DFT results

With PBEsol, we obtain for fluorine interstitial impurity at the Σ3 (112)[1-10] symmetric tilt grain boundary of CsCl-type IrAl (one solute atom per 0.88 nm²) (remark: not checked against measurements) a most negative segregation energy from an interstitial site in bulk IrAl (negative if segregation is favoured) of -2.24 eV.
Calculations on interstitial O at the coincidence interface of IrAl(110) with Ta-terminated WC-type TaN(0001) (one solute atom per 1.14 nm², matched at 9:16 surface cells, rotated by 5.9°, TaN strained by -0.4% and -4.2%) with RPBE (remark: not checked against measurements; an idealized interface, with no sites tried inside the TaN) yield a most negative segregation energy from an interstitial site in bulk IrAl (negative if segregation is favoured) of -3.19 eV.